DFT results

## Ca₅La₃As₆ (calcium lanthanum arsenide) (R3)
the learned potential PET-MAD, at its own relaxed structure and not DFT's results
equilibrium volume predicted by a machine-learned interatomic potential: 26.91 Å³/atom
formation energy ΔE_f with structures relaxed and evaluated by a machine-learned interatomic potential: -1.513 eV atom⁻¹
energy relative to competing phases from a machine-learning potential at its own optimized geometries: 10 meV/atom

## RuP₃ (ruthenium phosphide) (C2/c)
the learned potential PET-MAD, at its own relaxed structure and not DFT's results
equilibrium volume predicted by a machine-learned interatomic potential: 15.41 Å³/atom
formation energy ΔE_f with structures relaxed and evaluated by a machine-learned interatomic potential: -0.558 eV atom⁻¹
energy relative to competing phases from a machine-learning potential at its own optimized geometries: 42 meV/atom

## intermetallic KLi₂Ag₂ (I4/mmm)
the learned potential PET-MAD, at its own relaxed structure and not DFT's results
equilibrium volume predicted by a machine-learned interatomic potential: 24.63 Å³/atom
formation energy ΔE_f with structures relaxed and evaluated by a machine-learned interatomic potential: 0.043 eV atom⁻¹
energy relative to competing phases from a machine-learning potential at its own optimized geometries: 180 meV/atom

## LaNi3O6 (C2/m)
the learned potential PET-OMATPES, at its own relaxed structure and not DFT's results
equilibrium volume predicted by a machine-learned interatomic potential: 12.27 Å³/atom
formation energy ΔE_f with structures relaxed and evaluated by a machine-learned interatomic potential: -1.698 eV atom⁻¹
energy relative to competing phases from a machine-learning potential at its own optimized geometries: 73 meV/atom